DFT results

r²SCAN+rVV10//rev-vdW-DF2 predicts that WOF* → WF* + O* on Si-terminated tetragonal WSi$_{2}$(112) with 9.6 O/nm² preadsorbed (1.24 nm² surface supercell) (remark: the same calculation in rev-vdW-DF2 missed its lab check on clean surfaces' barriers; the layer has a lower arrangement that the search missed; the barrier may be too high, as the path starts above the reactants' lowest state; the saddle has no imaginary mode on a rigid slab; the surface itself rearranges; the layer rearranges into a higher form than its reference, and a lower one may exist; the search may have missed a lower arrangement of the layer; may include a further rebuilding of the surface; the barrier may be too low, as DFT didn't follow the whole path) has a TS energy shift, covered minus clean surface, gas-referenced of 0.80 eV.